First-principles data

OFR2 gives Ba2ScO3Cl in P4/nmm a calculated band gap of 3.5 eV.